Computed values

According to DFT-PBEsol, a neutral Ag antisite on the Ge site (Ag_Ge) in monoclinic Ag2GeTe3 (space group Cm, No. 8) (30-atom host supercell) has a N(E) within ~0.4 eV of EF of 0.389 states/eV per atom.
According to DFT (r2SCAN), CoCu3In6 (space group P3m1) has a unit cell dimension a of 4.478 Å, a length of lattice vector c of 10.68 Å, a theoretical density of 8.401 g/cm^3, an average nearest-neighbour interatomic distance of 2.642 Å and a minimum interatomic distance of 2.570 Å.